ZrTiN$_{2}$ (R$\bar{3}$m, #166), argon interstitial | r2SCAN meta-GGA (remark: with the framework broken) | binding energy of one added Ar atom -12.75 eV
Hg$_{2}$BeTe$_{3}$ (Cmc2$_{1}$, #36), argon interstitial | r2SCAN+rVV10 | binding energy of one added Ar atom -1.87 eV | volume that one added Ar atom takes up 24.1 Å³ | change of the cell's net moment with one Ar atom added 0.00 μB